First-principles data

scheelite-type barium tungsten oxide, C2/c before relaxation; hybrid DFT (HSE06); calculated band gap 6.3 eV